First-principles data

Q: What does r²SCAN give for AsNO (Cc)?
A: The bulk elastic modulus is 45 GPa.

Task: estimate the PET-OMat-S (machine-learned potential) result for W3MoCu2Ga10 (P4/mmm).
Answer: bulk elastic modulus 142 GPa

Task: estimate the PET-OMat-S (machine-learned potential) result for Co2Pt3Ni3 (Pm).
Answer: bulk elastic modulus 189 GPa

Task: estimate the HSE result for Ni4Cd3Al (I4/mmm) (remark: doubtful).
Answer: bulk elastic modulus 128 GPa

Q: What does GGA-PBEsol give for WCu6Al5 (Cmmm)?
A: The bulk elastic modulus is 142 GPa.

Task: estimate the rVV10 result for HfW3Se5Te3 (P3m1).
Answer: bulk elastic modulus 39 GPa

Q: What does GGA-PBEsol give for Sc3ZrRu4 (C2/m)?
A: The bulk elastic modulus is 168 GPa.

Task: estimate the GGA-PBEsol result for Ta4VCr5 (P4/mmm).
Answer: bulk elastic modulus 235 GPa

Task: estimate the rev-vdW-DF2 result for VS2 (Pa-3).
Answer: bulk elastic modulus 102 GPa

Task: estimate the GGA-PBEsol result for SrTeWO6 (P3).
Answer: bulk elastic modulus 60 GPa

Q: What does optPBE-vdW give for MnRuFeAl (F-43m) (remark: not the ground state)?
A: The bulk elastic modulus is 192 GPa.

Task: estimate the MACE-MPA-0 (machine-learned potential) result for BaCuNiF6 (C2).
Answer: bulk elastic modulus 49 GPa